First-principles data

RhNiZn2 (P4/mmm); r²SCAN; mean atomic volume: 12.5 Å³/atom
MgAu2ZnAl (P3m1); LAK; mean atomic volume: 18.7 Å³/atom
Ge5SSe2Te2 (R3m); HSE06; mean atomic volume: 24.4 Å³/atom
Ru5NbSi4 (P4/mmm); WC; mean atomic volume: 13.1 Å³/atom